Ti₂Ta₃W intermetallic in P-1 by DFT-r2SCAN → 3d-projected electron count per Ti site in the occupied bands 2.8, occupied Ti 3d band center relative to the Fermi level -1.42 eV, 5d-projected electron count per Ta site in the occupied bands 4.1, occupied Ta 5d band center relative to the Fermi level -1.77 eV, 5d-projected electron count per W site in the occupied bands 5.2, occupied W 5d band center relative to the Fermi level -1.90 eV
Ca₃FeAlZr₂SiO₁₂ in I-42d by r2SCAN+U → 3p-projected electron count per Si site in the occupied bands 0.9, centre of gravity of the occupied Si 3p states with respect to the top of the valence band -4.60 eV, 2p-projected electron count per O site in the occupied bands 5.2, centre of gravity of the occupied O 2p states with respect to the top of the valence band -2.32 eV
Y₂NiCu₄Ga₃ intermetallic in P-4m2 by DFT-r2SCAN → 4s-projected electron count per Ga site in the occupied bands 1.3, occupied Ga 4s band center relative to the Fermi level -6.80 eV, 4p-projected electron count per Ga site in the occupied bands 2.7, occupied Ga 4p band center relative to the Fermi level -2.76 eV
Sn₃Bi intermetallic in Immm by r2SCAN+rVV10 → 6p-projected electron count per Bi site in the occupied bands 3.1, occupied Bi 6p band center relative to the Fermi level -3.06 eV